First-principles data

## CO adsorbate on Si(111) with a complete Si–OH termination layer, coverage 0.87 per nm², intact
r2SCAN+rVV10 results
remark: an idealized termination
surface distortion energy: 0.02 eV
molecular deformation energy on adsorption: 0.00 eV
interaction energy of adsorbate and substrate frozen in their adsorbed geometries: -0.25 eV
dispersion component of the adsorption energy from the nonlocal correlation functional: -0.08 eV
ΔE_ZPE on adsorption: 0.03 eV
highest harmonic wavenumber of the adsorbate: 2204 cm-1

## MeOH adsorbed on bare anatase TiO2(001), coverage 0.78 per nm², intact
r2SCAN+rVV10 results
remark: the real surface's reconstruction is left out; the surface is metastable, as it has a lower form; at best metastable, as a reacted form is lower in r2SCAN+rVV10
surface distortion energy: 0.19 eV
molecular deformation energy on adsorption: 0.05 eV
interaction energy of adsorbate and substrate frozen in their adsorbed geometries: -1.35 eV
dispersion component of the adsorption energy from the nonlocal correlation functional: -0.18 eV
ΔE_ZPE on adsorption: 0.08 eV
highest harmonic wavenumber of the adsorbate: 3768 cm-1

## iPrOH adsorbed on aminated monoclinic HfO2(001), with 3.8 bridging NH2 and 3.8 bridging OH per nm², coverage 0.95 per nm², intact
r2SCAN+rVV10 results
remark: the surface is metastable, as it has a lower form
surface distortion energy: 0.28 eV
molecular deformation energy on adsorption: 0.05 eV
interaction energy of adsorbate and substrate frozen in their adsorbed geometries: -1.48 eV
dispersion component of the adsorption energy from the nonlocal correlation functional: -0.35 eV